DFT-r2SCAN gives Gd₅Pb₃ (space group P6₃/mcm) a mean Bader atomic volume of gadolinium of 23.2 Å³ and a mean Bader atomic volume of lead of 42.8 Å³.
DFT-r2SCAN gives K₂IrAgH₆ (space group P-3m1) a valence-band hole effective mass within the ab plane of 24 m_0 and a hole effective mass along [001] of 8.3 m_0.
DFT-r2SCAN gives Sr6InGa (space group I4/mmm) a resistivity × MFP, worst axis of 26.4 ×10⁻¹⁶ Ω m² and a current spin polarization of 7 %.
DFT-r2SCAN gives Ni2GaAl2 (space group P-3m1) a ΔHf of -0.56 eV atom⁻¹.